Calculated properties

Formula & Symmetry & Theory & Energy gain of noncollinear order over the lowest collinear state [meV per magnetic atom] & Energy gain of noncollinear order at fixed geometry [meV per magnetic atom] & Energy gain of noncoplanar order over the lowest coplanar or collinear state [meV per magnetic atom] & Energy lowering from the trial's own spin structure to the most stable one found, whether collinear or non-collinear [meV per magnetic atom] & Angle between the closest noncollinear magnetic moments [deg] & net magnetic moment per magnetic atom with unconstrained spin directions [Bohr magnetons] \\
\hline
Ni4MgO8 & R-3m, no. 166 & r²SCAN+U & 0.4 & 0.5 & 0.0 & 0.4 & 120 & 0.00 \\
Cr2F5 & C2/c, no. 15 & r²SCAN+U & 0.4 & 0.0 & 0.0 & 0.4 & 20 & 0.00 \\